PdAgO₂ (No. 10) / WC / theoretical energy gap: 0.00 eV
Hg₂STe (110) surface (No. 122), t_film = 8.8 Å / mBEEF / theoretical energy gap: 0.96 eV
BaSiGe (No. 198) / sX-LDA / theoretical energy gap: 0.15 eV
Mg4MnPd5 (P4/mmm), (110) surface, 6.4 Å film / HSE12s (remark: not the ground state) / theoretical energy gap: 0.00 eV
Mn2Ga5 (P4/mbm) / HSE / theoretical energy gap: 0.00 eV
SnPt₃S₈ (No. 10), atomically thin sheet, N = 3 layers / HSE06+D3 / theoretical energy gap: 2.08 eV
Ti₄InSnC₂ (112̄0) surface (No. 187), t_film = 7.8 Å / HSE12s / theoretical energy gap: 0.00 eV
BaPd₂SnSb (100) surface (No. 129), t_film = 9.3 Å / HISS / theoretical energy gap: 0.00 eV
Ta3Ru3GeSi2 (P-62m) / HSE / theoretical energy gap: 0.00 eV
CsNa₂H₃ (100) surface (No. 71), t_film = 8.2 Å / HSE / theoretical energy gap: 3.77 eV
AgSnMnTe3, (001) film, about 9 Å thick (on the ordered crystal's own axes), with Se for the outermost Te / HSE / theoretical energy gap: 0.00 eV
CaCu2GeSe4 (I-42m), (100) surface, 6.1 Å film / HSE / theoretical energy gap: 1.91 eV
SrAl₅Ga (No. 99) / r²SCAN / theoretical energy gap: 0.00 eV
HfZrI2Br2Cl2 (C2) / TM / theoretical energy gap: 0.00 eV
MoRu₂Ni, slab model of the (100) surface, ~8 Å thick ({11-20} of the parent hexagonal lattice), outermost Ni replaced by Pt / r²SCAN / theoretical energy gap: 0.00 eV
UNI (No. 129), atomically thin sheet, 1 monolayer / HSE06+D3(BJ) (remark: doubtful) / theoretical energy gap: 1.01 eV
InLaSe₃ (No. 11) / PBEsol+D3(BJ)-ATM / theoretical energy gap: 0.75 eV
VMoP₂ (101̄0) surface (No. 164), t_film = 10.9 Å / HSE / theoretical energy gap: 0.00 eV
Ta₂RuN₃ (101̄0) surface (No. 189), t_film = 13.3 Å / HSE12 / theoretical energy gap: 0.00 eV
Hf₃FeRh₂ (No. 123) / HSE / theoretical energy gap: 0.00 eV
Ti₂Ga₅ (100) surface (No. 127), t_film = 18.1 Å / HSE / theoretical energy gap: 0.00 eV
Sc₂TiB₆ (101̄0) surface (No. 191), t_film = 4.6 Å / HSE / theoretical energy gap: 0.00 eV
MgCd₂Se₂Te (112̄0) surface (No. 156), t_film = 4.4 Å / r²SCAN / theoretical energy gap: 2.74 eV
Be3HgTeS3 (R3m) / DFT-LDA / theoretical energy gap: 0.97 eV
AuCu₅ (101̄0) surface (No. 189), t_film = 7.8 Å / GGA-PBEsol / theoretical energy gap: 0.00 eV
SnGe3Se3Te (R3m), (11-20) surface, 10.1 Å film / HSE / theoretical energy gap: 1.04 eV
Sc2SbTe (R-3m), (11-20) surface, 4.1 Å film / GGA-PBEsol / theoretical energy gap: 0.00 eV
TaMoNiAl (110) surface (No. 216), t_film = 6.5 Å / HISS / theoretical energy gap: 0.00 eV
RbLiCdS2 (F222) / DD-r2SCANH / theoretical energy gap: 3.82 eV
La₂Pd₆P, slab model of the (0001) surface, about 11 Å thick, orientation given in the ordered crystal's axes, with copper in place of the outermost palladium / HSEsol / theoretical energy gap: 0.00 eV
La6AlSb2 (P-62m), (10-10) surface, 22.0 Å film / GGA-PBEsol / theoretical energy gap: 0.00 eV
W2Mo3S5Se5 (Cm), sheet, 1 layer / HSE06+D3(BJ) / theoretical energy gap: 2.03 eV